DFT results

At the HISS level, Hf_Ga near the a-Al₂O₃/a-InGa₃Zn₂O₈ interface (2.2 Å into the a-InGa₃Zn₂O₈ from interface 1) (remark: one site in one model; shallow levels aren't counted) shows an only stable charge state within the gap of amorphous InGa₃Zn₂O₈ of 1 e.